DFT results

According to RPBE, Al-site Mn at the commensurate Al₃Sc(111)/TaN(0001) heterointerface, with TaN in the WC structure type and Ta-terminated (one solute atom per 0.87 nm², matched at 1:4 surface cells, rotated by 0°, TaN strained by -1.6% and -1.6%) (remark: the same calculation in r2SCAN missed its lab check; an idealized interface, with no sites tried inside the TaN; the conductor would break within itself first) has an effect of solute on work of separation, per solute atom, Rice-Wang (positive = cohesion-enhancing, negative = embrittling), Al₃Sc-side fracture surface carrying the solute of -0.03 eV.
According to r²SCAN, Ag substituting for Co at the coincidence interface of Si-terminated CoSi2(111) with Ta-terminated WC-type TaN(0001) (one solute atom per 0.86 nm², matched at 7:12 surface cells, rotated by 10.9°, TaN strained by -2.2% and -2.2%) (remark: this method missed its lab check; an idealized interface, with no sites tried inside the TaN; the conductor would break within itself first) has an effect of solute on work of separation, per solute atom, Rice-Wang (positive = cohesion-enhancing, negative = embrittling), CoSi₂-side fracture surface carrying the solute of -0.90 eV and a ΔW_sep/A, solute on the CoSi₂ fracture surface of -0.17 J/m^2.
According to r²SCAN, Co at the Ir(111)/N-terminated wurtzite AlN(0001̄) coincidence interface (one solute atom per 0.77 nm², matched at 4:3 surface cells, rotated by 30°, AlN strained by 1% and 1%) (remark: this method missed its lab check; an idealized interface, with no sites tried inside the AlN; the fracture surfaces are metastable; includes a transfer of charge that parted faces wouldn't have) has an effect of solute on work of separation, per solute atom, Rice-Wang (positive = cohesion-enhancing, negative = embrittling), AlN-side fracture surface carrying the solute of -0.61 eV and a ΔW_sep/A, solute on the AlN fracture surface of -0.13 J/m^2.
At the r²SCAN level, interfacial Sb at coincident Mo(110)/Ru(0001) (one solute atom per 1.05 nm², matched at 15:16 surface cells, rotated by 24.7°, Ru strained by 3% and 0.9%) (remark: this method missed its lab check; an idealized interface, with no sites tried inside the Ru) shows a Rice-Wang change in cleavage work per impurity atom (negative when embrittling), impurity left on the Ru side of the cleaved interface of -2.09 eV and a segregation-induced change in ideal work of fracture per unit area, solute ending up on the Ru fracture surface of -0.32 J/m^2.